Computed values

| Formula | Space group | Case | Functional | Result | observed |
|---|---|---|---|---|---|
| Ga$_2$Zn$_4$La | Cmmm | at 5 gigapascals | r²SCAN | N(E) within ~0.2 eV of E$_F$ 0.284 states/eV per atom | - |
| Ga$_5$Mn$_2$Sc | I4/mmm | spins antiparallel between neighbouring (110) planes | GGA-PBEsol | N(E) within ~0.4 eV of E$_F$ 0.601 states/eV per atom; highest spin magnetic moment among all atomic sites 2.303 μ_B; ΔE vs. FM start 160.8 meV per Mn atom | - |
| MgAlInS2Te2 | C2 | - | PBEsol+D3(BJ) | volume 27.1 Å³ per atom | - |
| AgCuInGaSe4 | I-4 | - | HSE | calculated band gap 1.07 eV | - |
| BaIrPb | P4/nmm | - | GGA-PBEsol | volume 28.4 Å³ per atom | - |
| NbTaSi$_3$C$_5$ | P3m1 | uniaxial strain ∥ [1-100]: +2%, transverse dimensions constant | r²SCAN | nearest-neighbor distance averaged over all atoms 1.947 Å; shortest bond length from C to its first coordination sphere 1.900 Å; d$_{max}$ from C to its first coordination shell 2.153 Å | - |
| zinc silicate-II | - | - | r2SCANh | calculated band gap 4.29 eV | Zn2SiO4 (willemite, R-3): band gap 5.4 eV |
| In$_2$S$_2$Se | R-3m | - | DFT-LDA | volume 22.1 Å³ per atom | - |